Calculated properties

At the binary-encounter-Bethe (BEB) theory on Hartree-Fock orbitals with an ωB97M-V threshold level, gaseous NEtMe2 (name: ethyldimethylamine) (remark: not checked against measurements) shows a Maxwell-averaged electron ionisation rate coefficient ⟨σv⟩ at T_e = 2 eV of 3.6e-16 m³/s, a Maxwell-averaged electron ionisation rate coefficient ⟨σv⟩ at T_e = 3 eV of 2.5e-15 m³/s, a Maxwell-averaged electron ionisation rate coefficient ⟨σv⟩ at T_e = 5 eV of 1.6e-14 m³/s and a Maxwell-averaged electron ionisation rate coefficient ⟨σv⟩ at T_e = 10 eV of 8.6e-14 m³/s.
According to binary-encounter-Bethe (BEB) theory on Hartree-Fock orbitals with an ωB97M-V threshold, gaseous Si(OMe)3(OAc) (name: (acetato)trimethoxysilane) (remark: not checked against measurements) has a Maxwell-averaged electron ionisation rate coefficient ⟨σv⟩ at T_e = 2 eV of 1.8e-16 m³/s, a Maxwell-averaged electron ionisation rate coefficient ⟨σv⟩ at T_e = 3 eV of 2e-15 m³/s, a Maxwell-averaged electron ionisation rate coefficient ⟨σv⟩ at T_e = 5 eV of 1.7e-14 m³/s and a Maxwell-averaged electron ionisation rate coefficient ⟨σv⟩ at T_e = 10 eV of 1.1e-13 m³/s.
At the binary-encounter-Bethe (BEB) theory on Hartree-Fock orbitals with an ωB97M-V threshold level, gaseous TiCpF3 (name: (cyclopentadienyl)trifluorotitanium) (remark: not checked against measurements; Hartree-Fock's electronic state may differ from DFT's) shows a Maxwell-averaged electron ionisation rate coefficient ⟨σv⟩ at T_e = 2 eV of 2.4e-16 m³/s, a Maxwell-averaged electron ionisation rate coefficient ⟨σv⟩ at T_e = 3 eV of 1.9e-15 m³/s, a Maxwell-averaged electron ionisation rate coefficient ⟨σv⟩ at T_e = 5 eV of 1.3e-14 m³/s and a Maxwell-averaged electron ionisation rate coefficient ⟨σv⟩ at T_e = 10 eV of 8.1e-14 m³/s.
At the binary-encounter-Bethe (BEB) theory on Hartree-Fock orbitals with an ωB97M-V threshold level, gaseous BMe (name: methylboron) (remark: not checked against measurements) shows a Maxwell-averaged electron ionisation rate coefficient ⟨σv⟩ at T_e = 2 eV of 3e-16 m³/s, a Maxwell-averaged electron ionisation rate coefficient ⟨σv⟩ at T_e = 3 eV of 1.8e-15 m³/s, a Maxwell-averaged electron ionisation rate coefficient ⟨σv⟩ at T_e = 5 eV of 9.4e-15 m³/s and a Maxwell-averaged electron ionisation rate coefficient ⟨σv⟩ at T_e = 10 eV of 4.2e-14 m³/s.
According to binary-encounter-Bethe (BEB) theory on Hartree-Fock orbitals with an ωB97M-V threshold, gaseous Sn(NH2)3 (name: triamidotin) (remark: not checked against measurements) has a Maxwell-averaged electron ionisation rate coefficient ⟨σv⟩ at T_e = 2 eV of 5.4e-16 m³/s, a Maxwell-averaged electron ionisation rate coefficient ⟨σv⟩ at T_e = 3 eV of 3.4e-15 m³/s, a Maxwell-averaged electron ionisation rate coefficient ⟨σv⟩ at T_e = 5 eV of 1.8e-14 m³/s and a Maxwell-averaged electron ionisation rate coefficient ⟨σv⟩ at T_e = 10 eV of 8.6e-14 m³/s.
At the binary-encounter-Bethe (BEB) theory on Hartree-Fock orbitals with an ωB97M-V threshold level, gaseous Hf(EtCp) (name: (ethylcyclopentadienyl)hafnium) (remark: not checked against measurements; its ionization threshold is unsure; Hartree-Fock's electronic state may differ from DFT's) shows a Maxwell-averaged electron ionisation rate coefficient ⟨σv⟩ at T_e = 2 eV of 3.6e-15 m³/s, a Maxwell-averaged electron ionisation rate coefficient ⟨σv⟩ at T_e = 3 eV of 1.5e-14 m³/s, a Maxwell-averaged electron ionisation rate coefficient ⟨σv⟩ at T_e = 5 eV of 5.6e-14 m³/s and a Maxwell-averaged electron ionisation rate coefficient ⟨σv⟩ at T_e = 10 eV of 2e-13 m³/s.
At the binary-encounter-Bethe (BEB) theory on Hartree-Fock orbitals with an ωB97M-V threshold level, gaseous OsI4 (name: osmium tetraiodide) (remark: not checked against measurements; Hartree-Fock's electronic state may differ from DFT's) shows a Maxwell-averaged electron ionisation rate coefficient ⟨σv⟩ at T_e = 2 eV of 1.5e-15 m³/s, a Maxwell-averaged electron ionisation rate coefficient ⟨σv⟩ at T_e = 3 eV of 9.9e-15 m³/s, a Maxwell-averaged electron ionisation rate coefficient ⟨σv⟩ at T_e = 5 eV of 5.3e-14 m³/s and a Maxwell-averaged electron ionisation rate coefficient ⟨σv⟩ at T_e = 10 eV of 2.2e-13 m³/s.
According to binary-encounter-Bethe (BEB) theory on Hartree-Fock orbitals with an ωB97M-V threshold, gaseous HfF4(C2H4) (name: (ethylene)tetrafluorohafnium) (remark: not checked against measurements; Hartree-Fock's electronic state may differ from DFT's) has a Maxwell-averaged electron ionisation rate coefficient ⟨σv⟩ at T_e = 2 eV of 5.3e-17 m³/s, a Maxwell-averaged electron ionisation rate coefficient ⟨σv⟩ at T_e = 3 eV of 6.6e-16 m³/s, a Maxwell-averaged electron ionisation rate coefficient ⟨σv⟩ at T_e = 5 eV of 6.6e-15 m³/s and a Maxwell-averaged electron ionisation rate coefficient ⟨σv⟩ at T_e = 10 eV of 4.9e-14 m³/s.
According to binary-encounter-Bethe (BEB) theory on Hartree-Fock orbitals with an ωB97M-V threshold, gaseous HfCl3(NH3) (name: amminetrichlorohafnium) (remark: not checked against measurements; Hartree-Fock's electronic state may differ from DFT's) has a Maxwell-averaged electron ionisation rate coefficient ⟨σv⟩ at T_e = 2 eV of 7.5e-16 m³/s, a Maxwell-averaged electron ionisation rate coefficient ⟨σv⟩ at T_e = 3 eV of 4.5e-15 m³/s, a Maxwell-averaged electron ionisation rate coefficient ⟨σv⟩ at T_e = 5 eV of 2.6e-14 m³/s and a Maxwell-averaged electron ionisation rate coefficient ⟨σv⟩ at T_e = 10 eV of 1.2e-13 m³/s.
According to binary-encounter-Bethe (BEB) theory on Hartree-Fock orbitals with an ωB97M-V threshold, gaseous InH3(NH3) (name: amminetrihydridoindium) (remark: not checked against measurements) has a Maxwell-averaged electron ionisation rate coefficient ⟨σv⟩ at T_e = 2 eV of 4e-16 m³/s, a Maxwell-averaged electron ionisation rate coefficient ⟨σv⟩ at T_e = 3 eV of 2.8e-15 m³/s, a Maxwell-averaged electron ionisation rate coefficient ⟨σv⟩ at T_e = 5 eV of 1.5e-14 m³/s and a Maxwell-averaged electron ionisation rate coefficient ⟨σv⟩ at T_e = 10 eV of 6.8e-14 m³/s.
According to binary-encounter-Bethe (BEB) theory on Hartree-Fock orbitals with an ωB97M-V threshold, gaseous ZnMeEt (name: ethyl(methyl)zinc) (remark: not checked against measurements) has a Maxwell-averaged electron ionisation rate coefficient ⟨σv⟩ at T_e = 2 eV of 3.2e-16 m³/s, a Maxwell-averaged electron ionisation rate coefficient ⟨σv⟩ at T_e = 3 eV of 2.5e-15 m³/s, a Maxwell-averaged electron ionisation rate coefficient ⟨σv⟩ at T_e = 5 eV of 1.6e-14 m³/s and a Maxwell-averaged electron ionisation rate coefficient ⟨σv⟩ at T_e = 10 eV of 8e-14 m³/s.
At the binary-encounter-Bethe (BEB) theory on Hartree-Fock orbitals with an ωB97M-V threshold level, gaseous PtOCl (name: chlorooxoplatinum) (remark: not checked against measurements; its ionization threshold is unsure; Hartree-Fock's electronic state may differ from DFT's; a ground state's spin is unsure; spin-contaminated) shows a Maxwell-averaged electron ionisation rate coefficient ⟨σv⟩ at T_e = 2 eV of 1.5e-16 m³/s, a Maxwell-averaged electron ionisation rate coefficient ⟨σv⟩ at T_e = 3 eV of 1.5e-15 m³/s, a Maxwell-averaged electron ionisation rate coefficient ⟨σv⟩ at T_e = 5 eV of 1.1e-14 m³/s and a Maxwell-averaged electron ionisation rate coefficient ⟨σv⟩ at T_e = 10 eV of 5.9e-14 m³/s.
According to binary-encounter-Bethe (BEB) theory on Hartree-Fock orbitals with an ωB97M-V threshold, gaseous CuI2 (name: copper diiodide) (remark: not checked against measurements; its ionization threshold is unsure; Hartree-Fock's electronic state may differ from DFT's) has a Maxwell-averaged electron ionisation rate coefficient ⟨σv⟩ at T_e = 2 eV of 9.1e-16 m³/s, a Maxwell-averaged electron ionisation rate coefficient ⟨σv⟩ at T_e = 3 eV of 5.5e-15 m³/s, a Maxwell-averaged electron ionisation rate coefficient ⟨σv⟩ at T_e = 5 eV of 2.7e-14 m³/s and a Maxwell-averaged electron ionisation rate coefficient ⟨σv⟩ at T_e = 10 eV of 1.1e-13 m³/s.
At the binary-encounter-Bethe (BEB) theory on Hartree-Fock orbitals with an ωB97M-V threshold level, gaseous SOCl (name: chlorooxosulfur) (remark: not checked against measurements) shows a Maxwell-averaged electron ionisation rate coefficient ⟨σv⟩ at T_e = 2 eV of 1.1e-16 m³/s, a Maxwell-averaged electron ionisation rate coefficient ⟨σv⟩ at T_e = 3 eV of 1e-15 m³/s, a Maxwell-averaged electron ionisation rate coefficient ⟨σv⟩ at T_e = 5 eV of 7.6e-15 m³/s and a Maxwell-averaged electron ionisation rate coefficient ⟨σv⟩ at T_e = 10 eV of 4.4e-14 m³/s.
At the binary-encounter-Bethe (BEB) theory on Hartree-Fock orbitals with an ωB97M-V threshold level, gaseous InPhCl2 (name: dichloro(phenyl)indium) (remark: not checked against measurements) shows a Maxwell-averaged electron ionisation rate coefficient ⟨σv⟩ at T_e = 2 eV of 5e-16 m³/s, a Maxwell-averaged electron ionisation rate coefficient ⟨σv⟩ at T_e = 3 eV of 4.2e-15 m³/s, a Maxwell-averaged electron ionisation rate coefficient ⟨σv⟩ at T_e = 5 eV of 2.8e-14 m³/s and a Maxwell-averaged electron ionisation rate coefficient ⟨σv⟩ at T_e = 10 eV of 1.5e-13 m³/s.
According to binary-encounter-Bethe (BEB) theory on Hartree-Fock orbitals with an ωB97M-V threshold, gaseous ReH4 (name: rhenium tetrahydride) (remark: not checked against measurements; Hartree-Fock's electronic state may differ from DFT's) has a Maxwell-averaged electron ionisation rate coefficient ⟨σv⟩ at T_e = 2 eV of 2.6e-16 m³/s, a Maxwell-averaged electron ionisation rate coefficient ⟨σv⟩ at T_e = 3 eV of 1.9e-15 m³/s, a Maxwell-averaged electron ionisation rate coefficient ⟨σv⟩ at T_e = 5 eV of 1.2e-14 m³/s and a Maxwell-averaged electron ionisation rate coefficient ⟨σv⟩ at T_e = 10 eV of 5.8e-14 m³/s.
According to binary-encounter-Bethe (BEB) theory on Hartree-Fock orbitals with an ωB97M-V threshold, gaseous SiH2(PMe3) (name: dihydrido(trimethylphosphine)silicon) (remark: not checked against measurements) has a Maxwell-averaged electron ionisation rate coefficient ⟨σv⟩ at T_e = 2 eV of 1.4e-15 m³/s, a Maxwell-averaged electron ionisation rate coefficient ⟨σv⟩ at T_e = 3 eV of 7.1e-15 m³/s, a Maxwell-averaged electron ionisation rate coefficient ⟨σv⟩ at T_e = 5 eV of 3.3e-14 m³/s and a Maxwell-averaged electron ionisation rate coefficient ⟨σv⟩ at T_e = 10 eV of 1.4e-13 m³/s.
At the binary-encounter-Bethe (BEB) theory on Hartree-Fock orbitals with an ωB97M-V threshold level, gaseous Rh(O)H (name: hydridooxorhodium) (remark: not checked against measurements; Hartree-Fock's electronic state may differ from DFT's) shows a Maxwell-averaged electron ionisation rate coefficient ⟨σv⟩ at T_e = 2 eV of 2e-16 m³/s, a Maxwell-averaged electron ionisation rate coefficient ⟨σv⟩ at T_e = 3 eV of 1.5e-15 m³/s, a Maxwell-averaged electron ionisation rate coefficient ⟨σv⟩ at T_e = 5 eV of 9.4e-15 m³/s and a Maxwell-averaged electron ionisation rate coefficient ⟨σv⟩ at T_e = 10 eV of 4.7e-14 m³/s.
According to binary-encounter-Bethe (BEB) theory on Hartree-Fock orbitals with an ωB97M-V threshold, gaseous As(vinyl)2 (name: divinylarsenic) (remark: not checked against measurements) has a Maxwell-averaged electron ionisation rate coefficient ⟨σv⟩ at T_e = 2 eV of 7.3e-16 m³/s, a Maxwell-averaged electron ionisation rate coefficient ⟨σv⟩ at T_e = 3 eV of 4.4e-15 m³/s, a Maxwell-averaged electron ionisation rate coefficient ⟨σv⟩ at T_e = 5 eV of 2.3e-14 m³/s and a Maxwell-averaged electron ionisation rate coefficient ⟨σv⟩ at T_e = 10 eV of 1e-13 m³/s.
At the binary-encounter-Bethe (BEB) theory on Hartree-Fock orbitals with an ωB97M-V threshold level, gaseous WS (name: tungsten monosulfide) (remark: not checked against measurements; its ionization threshold is unsure; Hartree-Fock's electronic state may differ from DFT's; a ground state's spin is unsure) shows a Maxwell-averaged electron ionisation rate coefficient ⟨σv⟩ at T_e = 2 eV of 7.2e-16 m³/s, a Maxwell-averaged electron ionisation rate coefficient ⟨σv⟩ at T_e = 3 eV of 4.2e-15 m³/s, a Maxwell-averaged electron ionisation rate coefficient ⟨σv⟩ at T_e = 5 eV of 2.1e-14 m³/s and a Maxwell-averaged electron ionisation rate coefficient ⟨σv⟩ at T_e = 10 eV of 8.4e-14 m³/s.
According to binary-encounter-Bethe (BEB) theory on Hartree-Fock orbitals with an ωB97M-V threshold, gaseous Al(vinyl) (name: vinylaluminium) (remark: not checked against measurements) has a Maxwell-averaged electron ionisation rate coefficient ⟨σv⟩ at T_e = 2 eV of 8.8e-16 m³/s, a Maxwell-averaged electron ionisation rate coefficient ⟨σv⟩ at T_e = 3 eV of 4.8e-15 m³/s, a Maxwell-averaged electron ionisation rate coefficient ⟨σv⟩ at T_e = 5 eV of 2.2e-14 m³/s and a Maxwell-averaged electron ionisation rate coefficient ⟨σv⟩ at T_e = 10 eV of 8.4e-14 m³/s.
According to binary-encounter-Bethe (BEB) theory on Hartree-Fock orbitals with an ωB97M-V threshold, gaseous BMe2Br (name: bromodimethylborane) (remark: not checked against measurements) has a Maxwell-averaged electron ionisation rate coefficient ⟨σv⟩ at T_e = 2 eV of 2.4e-16 m³/s, a Maxwell-averaged electron ionisation rate coefficient ⟨σv⟩ at T_e = 3 eV of 2.2e-15 m³/s, a Maxwell-averaged electron ionisation rate coefficient ⟨σv⟩ at T_e = 5 eV of 1.5e-14 m³/s and a Maxwell-averaged electron ionisation rate coefficient ⟨σv⟩ at T_e = 10 eV of 8.1e-14 m³/s.
According to binary-encounter-Bethe (BEB) theory on Hartree-Fock orbitals with an ωB97M-V threshold, gaseous RhOBr (name: bromooxorhodium) (remark: not checked against measurements; its ionization threshold is unsure; Hartree-Fock's electronic state may differ from DFT's) has a Maxwell-averaged electron ionisation rate coefficient ⟨σv⟩ at T_e = 2 eV of 2.9e-16 m³/s, a Maxwell-averaged electron ionisation rate coefficient ⟨σv⟩ at T_e = 3 eV of 2.3e-15 m³/s, a Maxwell-averaged electron ionisation rate coefficient ⟨σv⟩ at T_e = 5 eV of 1.5e-14 m³/s and a Maxwell-averaged electron ionisation rate coefficient ⟨σv⟩ at T_e = 10 eV of 7.2e-14 m³/s.
At the binary-encounter-Bethe (BEB) theory on Hartree-Fock orbitals with an ωB97M-V threshold level, gaseous WFCl5 (name: pentachlorofluorotungsten) (remark: not checked against measurements; Hartree-Fock's electronic state may differ from DFT's) shows a Maxwell-averaged electron ionisation rate coefficient ⟨σv⟩ at T_e = 2 eV of 1.9e-16 m³/s, a Maxwell-averaged electron ionisation rate coefficient ⟨σv⟩ at T_e = 3 eV of 2.2e-15 m³/s, a Maxwell-averaged electron ionisation rate coefficient ⟨σv⟩ at T_e = 5 eV of 1.8e-14 m³/s and a Maxwell-averaged electron ionisation rate coefficient ⟨σv⟩ at T_e = 10 eV of 1.1e-13 m³/s.